Simulation summary

F-covered SiO<sub>2</sub>(0001) (α-quartz, 9.7 F/nm²), etch step (*O)2SiF2 + COF2(g) → (*O)SiF3 + *OCOF (COF2 breaking the Si-O back bond), 1.44 nm² surface cell | HSE06-D3(BJ)//r2SCAN+rVV10 (remark: r2SCAN+rVV10 missed its lab check on barriers) | forward barrier from the adsorbed state: 2.38 eV | E(TS) − E(separated reactants): 2.17 eV | reverse barrier: 1.44 eV | overall forward barrier (maximum energy rise between any two states in reaction order): 2.38 eV
Cl-terminated Si<sub>0.5</sub>Ge<sub>0.5</sub>(100)-(2×1) with one Cl per dimer atom, etch step (*Si)GeCl3 → *SiCl + GeCl2(g) (GeCl2 leaving; once the site has reacted with 2 HCl), starting coordination of the Ge site: 3 Cl at 2.15, 2.16, 2.16 Å + 1 Si at 2.45 Å, scissile bonds 2.16 and 2.45 Å, A<sub>cell</sub> = 1.22 nm² | HSE06-D3(BJ)//r2SCAN+rVV10 (remark: r2SCAN+rVV10 missed its lab check on barriers; includes the strain of a crowded layer; one random arrangement of the alloy) | activation energy barrier: 0.92 eV
Si(100)-2×1 with the dangling bond of every dimer atom saturated by one F, etch step (*Si)2(*SiF)SnF + HF(g) → (*Si)2SnF2 + *SiHF (HF breaking the Sn-Si dimer bond; Sn in place of the reacting Si atom), 1.18 nm² surface cell | HSE06-D3(BJ)//r2SCAN+rVV10 (remark: r2SCAN+rVV10 missed its lab check on barriers) | forward barrier from the adsorbed state: 1.25 eV | E(TS) − E(separated reactants): 0.98 eV | reverse barrier: 1.37 eV
clean (100) surface of TiN, reaction ethanedithiol → C2H5S2* + H* (by S-H scission, with the H going to the surface's N; ethanedithiol = 1,2-ethanedithiol), 1.16 nm² supercell | rev-vdW-DF2//r2SCAN+rVV10 (remark: r2SCAN+rVV10 missed its lab check on barriers; its electronic state is in doubt) | activation energy E<sub>a</sub> referenced to the adsorbed state: 0.19 eV
amorphous Si<sub>3</sub>N<sub>4</sub> surface with 4.3 NH<sub>2</sub> nm⁻² and 4.3 NH nm⁻², reaction N-H* + Ru(PhEt)(Et-chd) → N-Ru(Et-chd)(PhEt·H)* (Ru(PhEt)(Et-chd) = (1-ethyl-1,4-cyclohexadiene)(ethylbenzene)ruthenium) at a full inhibitor layer of acetic acid (bound by AcOH + NH2* → C2H3O2* + NH3; 4.3 per nm²), 1.16 nm² supercell | HSE06-D3(BJ)//r2SCAN+rVV10 (remark: not checked against measurements; crowded by its periodic images; its edge-sharing tetrahedra may be unusually reactive; one patch of a glass that a learned potential made; the slab has a lower form) | activation energy E<sub>a</sub> referenced to the adsorbed state: 3.58 eV
otherwise clean AlN(11-20), reaction OH* → O* + H* (decomposition of an adsorbed fragment; the group's H moves to a surface N atom that is three or more bonds from its site, and its O atom bonds to a surface Al atom that is two bonds from its site) at two bonded surface atoms (Al-OH and N-H), 1.07 nm² cell | rev-vdW-DF2//r2SCAN+rVV10 (remark: r2SCAN+rVV10 missed its lab check on barriers) | reaction barrier: 1.26 eV | reverse barrier: 0.13 eV
bare Mo(110), reaction AlMe3 → AlMe2* + Me* (dissociative adsorption), 1.12 nm² cell | r2SCAN+rVV10 (remark: this method missed its lab check on barriers; no saddle was found; the barrier from the intact adsorbed state is unknown) | ΔE‡ (from the start of the path): 0.00 eV
2×1 reconstruction of the clean Ge(001) surface, reaction Si3H8(g) → SiH(SiH3)2* + H* (dissociative adsorption) at neighbouring atoms of two dimers in one row (bare Ge and bare Ge), 2.56 nm² surface cell | HSE06-D3(BJ)//r2SCAN+rVV10 (remark: r2SCAN+rVV10 missed its lab check on barriers) | E<sub>a</sub> (relative to the adsorbed state): 0.82 eV | apparent activation energy (TS relative to the separated reactants): -0.25 eV | reverse barrier: 1.69 eV | max(E<sub>j</sub> − E<sub>i</sub>) over all states i and later states j of the reaction path: 0.82 eV
Ru(0001) surface with a full monolayer of hydrogen adsorbed at fcc sites, reaction HfCp(NMe2)3 → Hf(C5H5)(NMe2)2* + NMe2* (HfCp(NMe2)3 = (cyclopentadienyl)tris(dimethylamido)hafnium), 1.01 nm² supercell | rev-vdW-DF2//r2SCAN+rVV10 (remark: r2SCAN+rVV10 missed its lab check on barriers; a lower path may exist; a lower, reacted state exists; crowded by its periodic images) | activation energy E<sub>a</sub> referenced to the adsorbed state: 2.06 eV
2×1-reconstructed clean Si(001) surface at +1.5% biaxial in-plane strain, reaction Te (adatom) + Si (top layer) → Te (top layer) + Si (adatom) (an adatom's exchange into the top layer), 2.44 nm² surface cell | rev-vdW-DF2//r2SCAN+rVV10 (remark: not checked against measurements; a bare dimer is flat rather than buckled in some state; a lower path may exist; a structure isn't fully relaxed; on this stretched face a flat dimer may be lower) | activation energy barrier (E<sub>a</sub>): 2.03 eV | reverse barrier: 1.31 eV
amorphous HfO<sub>2</sub> film surface with an areal OH density of 6.7/nm², reaction O-H* + SiMe(NMe2)3 → O-SiMe(NMe2)2* + HNMe2 (SiMe(NMe2)3 = tris(dimethylamino)(methyl)silane), 1.19 nm² supercell | ωB97M-V//r2SCAN+rVV10 (remark: r2SCAN+rVV10 missed its lab check on barriers; one patch of a glass that a learned potential made) | activation energy E<sub>a</sub> referenced to the adsorbed state: 1.03 eV | apparent barrier (transition state vs. separated reactants): -0.21 eV
otherwise hydrogen-terminated Ge(001) 2x1 surface, reaction H* + Cl* → HCl(g) (recombinative desorption) at the two atoms of one dimer (Ge-H and Sn-Cl), 2.56 nm² surface cell | HSE06-D3(BJ)//r2SCAN+rVV10 with a ωB97M-V cluster correction (remark: r2SCAN+rVV10 missed its lab check on barriers) | activation energy barrier (E<sub>a</sub>): 1.95 eV | reverse barrier height with respect to the products in their adsorbed state: 0.20 eV | overall reaction barrier, maximum energy rise from any state to a subsequent state, including product desorption: 2.02 eV